Simulation summary

Task: estimate the r²SCAN result for Pt2Cu3Zn (Cmmm).
Answer: states at the Fermi level 0.30 per eV per atom

Q: What does r²SCAN give for Y4Au3Si (Pmm2)?
A: The width of hyperbolic range is 0.00 eV and the mean interband ε2 from 800 to 2500 nm is 32.

Q: What does r²SCAN+rVV10 give for RaAgAmTe3 (Cmcm, orthorhombic)?
A: The electrons per atom (filled shells, Ag 4d) is 9.9, the band centre from the Fermi level (filled shells, Ag 4d) is -4.25 eV, the electrons per atom (filled shells, Am 6d) is 2.1, the electrons per atom (filled shells, Am 5f) is 6.6, the band centre from the Fermi level (filled shells, Am 5f) is -0.63 eV and the electrons per atom (filled shells, Te 5s) is 1.7.

Q: What does r²SCAN give for Rh2ZnIn (P4/mmm, tetragonal)?
A: The interband ε2 (3 eV) is 10 and the interband ε2 (5 eV) is 5.0.